First-principles data

PBEsol0 predicts that Al2AsIn4P5 (No. 156) (with the lattice vectors of In4Ga2P5As) has a calculated lowest direct bandgap of 2.147 eV.
PBEsol gives TeZn (No. 181) (under biaxial strain of -2% in the (10-10) plane) a calculated lowest direct bandgap of 0.423 eV. Experiment gives unstrained TeZn (F-43m) a band gap of 2.26 eV (298 K).
HSE06 gives wadsleyite (Mg2O4Si) (+3.6% (001) biaxial strain, out-of-plane dimension fixed) a calculated lowest direct bandgap of 6.102 eV. Experimentally, unstrained Mg2O4Si (forsterite, Pnma) has a band gap of 8.4 eV (single crystal).
HSE06 predicts that At2Cl2Cs2Sn (No. 139) (pressure: 0.5 GPa) has a calculated lowest direct bandgap of 2.040 eV and a directionally averaged hole effective mass (harmonic mean) of 0.306 m0.
HSE06 gives GeO4Pb2 (No. 139) a calculated lowest direct bandgap of 3.423 eV and a median optical transition energy E_med of 7.470 eV.
r2SCAN predicts that FeRuSiZr (No. 216) has a calculated lowest direct bandgap of 0.655 eV.
HSE06 predicts that ScInAlN3 (P3m1) (+2.4% uniaxial strain along [0001]) has a calculated lowest direct bandgap of 1.865 eV.
LAK predicts that In7N2P5 (No. 119) has a calculated lowest direct bandgap of 0.384 eV.
evGW@r2SCAN gives cubic SrTiO3 (Pm-3m) (+2.4% biaxial strain in the (111) plane, other dimensions held) a calculated lowest direct bandgap of 4.380 eV. Measurements on unstrained SrTiO3 (cubic perovskite, Pm-3m) find a smallest direct gap of 3.75 eV (Γ-Γ).
B3LYP predicts that PS4SbTe2 (No. 1) (with the lattice vectors of AsPTe2S4) has a calculated lowest direct bandgap of 1.943 eV.
LDA predicts that Mg2Pb3Se5 (No. 166) (under biaxial strain of -1% in the (11-20) plane) has a calculated lowest direct bandgap of 0.560 eV.
LDA (VWN) gives Al2SeSCl2 (Pm) (+1.2% uniaxial strain along [010]) a calculated lowest direct bandgap of 3.276 eV.
HSE06 gives Ga2AlB2N5 (Imm2) (+1.8% shear strain between [010] and [001]) a calculated lowest direct bandgap of 4.209 eV and a median optical transition energy E_med of 10.62 eV.
B3LYP predicts that AlLa3O6 (No. 148) (pressure: 9 GPa) has a calculated lowest direct bandgap of 5.965 eV.
rVV10 gives C13H16Ru (No. 19) a calculated lowest direct bandgap of 2.954 eV.
HSE06 gives NaLaZr2O6 (R3) (on the lattice of NaLaTi2O6) a calculated lowest direct bandgap of 6.057 eV and a directionally averaged hole effective mass (harmonic mean) of 1.692 m0.
M08-HX predicts that Ba2Ag2ZnO2Te2 (I4/mmm) (on the lattice of Ba2Ag2ZnO2Se2) has a calculated lowest direct bandgap of 4.461 eV.
PBEsol gives CaCd2K2Te4 (No. 12) a calculated lowest direct bandgap of 1.257 eV.
r2SCAN predicts that CaSnC2O6 (R-3) (+1.5% biaxial strain in the (0001) plane) has a calculated lowest direct bandgap of 4.112 eV.
EV93 gives Ag3C6CsK2 (No. 12) a calculated lowest direct bandgap of 3.025 eV.
HSE06+D3 predicts that S (P3221) has a calculated lowest direct bandgap of 3.642 eV.
HSE06 predicts that AlO8ScTa2 (No. 82) has a calculated lowest direct bandgap of 5.154 eV.
PBEsol gives O3PbZr (No. 11) a calculated lowest direct bandgap of 2.891 eV.
HSE06 gives CuHg2GaS4 (I-42m) a calculated lowest direct bandgap of 1.143 eV.